{"formula": "hexagonal diamond Si", "case": "+0.5% axial strain in the [11̄00] direction", "xc": "PW91", "lowest optical phonon at the zone centre (negative if imaginary) [cm⁻¹]": 103.5}
{"formula": "SnCd₂Se₂Te", "sg": "Immm, No. 71", "xc": "MACE-MPA-0 (machine-learned potential)", "lowest optical phonon at the zone centre (negative if imaginary) [cm⁻¹]": -42.18}
{"formula": "BaPbO₃", "sg": "Imma, No. 74", "case": "+1% axial strain along [100] at fixed cross-section", "xc": "DFT (r2SCAN)", "lowest optical phonon at the zone centre (negative if imaginary) [cm⁻¹]": 54.01}
{"formula": "alpha-NaBH₄", "sg": "F4̄3m, No. 216", "xc": "DFT (PBEsol)", "lowest optical phonon at the zone centre (negative if imaginary) [cm⁻¹]": 154.8, "mean electronic relative permittivity": 2.680, "long-wavelength refractive index (mean over directions)": 1.637, "birefringence (extraordinary less ordinary index)": 0.000, "experiment": "NaBH4 (cubic, Fm-3m): refractive index = 1.542 (at 589 nm)"}
{"formula": "ScNaSn", "sg": "F4̄3m, No. 216", "xc": "DFT (PBEsol)", "lowest optical phonon at the zone centre (negative if imaginary) [cm⁻¹]": 112.4}
{"formula": "Cd₄S₃Se", "sg": "Pmm2, No. 25", "case": "(001) in-plane biaxial strain of +1.6%", "xc": "DFT (PBE)", "lowest optical phonon at the zone centre (negative if imaginary) [cm⁻¹]": 43.80}
{"formula": "GaInPSb", "sg": "R3m", "xc": "DFT (PBEsol)", "lowest optical phonon at the zone centre (negative if imaginary) [cm⁻¹]": 46.67}
{"formula": "SnCSi6", "sg": "R3m", "xc": "DFT (PBEsol)", "lowest optical phonon at the zone centre (negative if imaginary) [cm⁻¹]": 89.44}
{"formula": "SiGe", "sg": "Pmma, No. 51", "case": "(100) in-plane biaxial strain of -1.2%", "xc": "DFT (PBEsol)", "lowest optical phonon at the zone centre (negative if imaginary) [cm⁻¹]": 88.88}
{"formula": "Na₃Hg", "sg": "Fm3̄m, No. 225", "case": "P = 1.5 GPa", "xc": "PET-OMat-S (machine-learned potential)", "lowest optical phonon at the zone centre (negative if imaginary) [cm⁻¹]": 71.76}
{"formula": "Mg₂PdAg", "sg": "P4/mmm, No. 123", "case": "+3.6% biaxial strain in (110), no Poisson relaxation", "xc": "PET-OMat-S (machine-learned potential)", "lowest optical phonon at the zone centre (negative if imaginary) [cm⁻¹]": 74.05}
{"formula": "TaSe₂", "case": "atomically thin sheet", "xc": "PET-OMAD-S (machine-learned potential)", "lowest optical phonon at the zone centre (negative if imaginary) [cm⁻¹]": 152.0}